Zr2SnS6 (No. 12) by r2SCAN+rVV10 -> lowest q = 0 optical phonon frequency ν_opt (minus sign if imaginary) 55.31 cm⁻¹
SrSnF6 (No. 225) by r²SCAN -> effective mass of electrons 0.71 m_e
Pb2Zn3CdO6 (No. 5) by HISS+SOC -> calculated direct gap Eg,dir 2.802 eV, harmonic average of the effective mass of holes over crystal directions 0.697 m_e
Na2AcLuTe4 (P2/m) by PBEsol -> formation energy per atom -1.27 eV atom⁻¹
Cd4Mg3Se2Te5 (No. 160), at the lattice parameters of Hg4Mg3Se2Te5 by r²SCAN -> ⟨dNN⟩ 2.736 Å, mean bond length between the Cd site and its 4 nearest neighbours 2.793 Å
BeAg2SnTe4 (I-42m), +0.75% shear strain between [100] and [001] by r2SCAN+D3(BJ)-ATM -> electronic density of states near the Fermi level (within about 0.2 eV) 0.087 states/eV per atom, strain energy per atom 0.114 meV atom⁻¹, shear stress σs 0.165 GPa
In5P2As2Sb (Cm) by r²SCAN -> average nearest-neighbor distance around As (CN = 4) 2.649 Å
BaLaN (No. 129) by BLYP -> calculated energy gap 0.00 eV
NdCoSi3 (No. 107) by PBEsol -> electronic density of states near the Fermi level (within about 0.2 eV) 1.152 states/eV per atom, spin polarization P close to the Fermi level 71.79 %, maximum site-projected spin moment 3.096 Bohr magnetons
BaPtSb (No. 187) by HSE06 (remark: doubtful: it includes the strain energy of another functional's geometry) -> formation energy per atom -1.09 eV atom⁻¹
ZrSnSe2Te2 (No. 10) by M06-SX -> calculated energy gap 0.00 eV
ilmenite-type NaMnCl3, under biaxial strain of -1.5% in the (11-20) plane by r²SCAN -> lowest q = 0 optical phonon frequency ν_opt (minus sign if imaginary) 87.34 cm⁻¹
Ga4AlAs4N (No. 1) by HSE06 -> effective mass of electrons 0.09 m_e
ScGa2AlN4 (No. 115), under biaxial strain of -3% in the (110) plane by LDA -> calculated direct gap Eg,dir 2.637 eV
InFeB2O6 (No. 148) by HSE06 (remark: not the ground state) -> formation energy per atom -2.13 eV atom⁻¹
Ca2AuO2Br (No. 166), under biaxial strain of -1.5% in the (0001) plane by vdW-DF3-opt2 -> strain energy per atom 3.643 meV atom⁻¹, mean in-plane stress (negative in compression) -1.944 GPa
ordered Ga0.2Al0.8As (No. 8) by r²SCAN (remark: doubtful) -> effective mass of electrons 0.33 m_e
CdHgSTe (No. 25) by PET-OMAD-S (machine-learned potential) -> lowest q = 0 optical phonon frequency ν_opt (minus sign if imaginary) 12.55 cm⁻¹
KLiO (No. 129) by PET-OMat-S (machine-learned potential) -> Voigt–Reuss–Hill shear modulus 25.69 GPa, E_Hill 61.92 GPa, elastic stiffness c11 73.40 GPa, elastic stiffness c12 24.44 GPa, elastic stiffness c13 18.37 GPa, elastic stiffness c33 51.66 GPa
NiO (No. 166), -2% axial strain in the [1-100] direction by PET-OMat-S (machine-learned potential) -> maximum zone-centre vibrational frequency of the computational cell 530.4 cm⁻¹, strain energy per atom 2.721 meV atom⁻¹, tension-positive uniaxial stress -4.620 GPa
ScZnAlO4 (R3m), -3.6% uniaxial strain along [0001], other dimensions held by r²SCAN -> ⟨dNN⟩ 1.891 Å, minimum first-shell coordination distance d_min of Al 1.813 Å, longest center-to-vertex distance in the Al coordination polyhedron 1.860 Å
Zr4ZnGa (No. 97) by PBEsol -> product of resistivity and electron mean free path along the c direction 11.86 10⁻¹⁶ Ω m²
ZrPt2Ge3 (No. 6) by MS-PBEl -> electronic density of states near the Fermi level (within about 0.2 eV) 0.538 states/eV per atom
Ba2Ag3In (No. 8) by PBEsol -> bulk resistivity at room temperature 53.6 μΩ·cm